HSE gives tetragonal ordered Hf0.5Zr0.5TiAs in No. 107 a V/N of 17.3 Å³/atom. r²SCAN gives orthorhombic Hf2O (hafnium oxide) in No. 58 a V/N of 15.2 Å³/atom. r2SCAN+D3(BJ)-ATM gives rhombohedral Ba2CuO2F in No. 166 (remark: without LO-TO splitting) a highest-frequency Γ mode without LO–TO splitting of 644 cm-1. In experiments on YNbO4 (M fergusonite (monoclinic), C2/c), the highest zone-centre phonon is 832 cm⁻¹ (Raman-active modes only, Raman spectroscopy). GGA-PBEsol predicts that orthorhombic yttrium niobate (YNbO4) in No. 65 (remark: without LO-TO splitting) has a highest-frequency Γ mode without LO–TO splitting of 784 cm-1. PET-OMAD-S (machine-learned potential) predicts that In3AlAsP3 in Pmm2 has a maximum zone-centre phonon frequency ω_max of the modelled cell of 398.2 cm-1 and a ΔH_mix relative to In3AlP4 (Pmm2) and In3AlAs4 (Pmm2) of 4.205 meV atom⁻¹. MS-B86bl predicts that tetragonal Zr4TiNb3Ge4 (zirconium titanium niobium germanide) in No. 121 has a V/N of 18.4 Å³/atom. GGA-PBEsol gives Rb2GeF4Br2 in I4/mmm (+0.75% biaxial strain in the (100) plane) a V/N of 25.1 Å³/atom. AM05 gives Nb5Ni in P4/mmm a bulk elastic modulus of 192 GPa. r²SCAN predicts that monoclinic Sr2CaIn2As4 (strontium calcium indium arsenide) in No. 12 (remark: doubtful: the cell and its end members may not have kept one structure) has a ΔH_mix relative to Sr3In2As4 (C2/m) and Ca3In2As4 (C2/m) of -4.041 meV atom⁻¹. HSE12s predicts that Fe8Co3Ni in C2/m has a V/N of 12.5 Å³/atom. PBEsol+SOC predicts that cubic CsHgCl3 in Pm-3m (remark: without LO-TO splitting) has a highest-frequency Γ mode without LO–TO splitting of 219 cm-1. rSCAN predicts that trigonal CsRb2At3 in No. 164 has a V/N of 57.6 Å³/atom.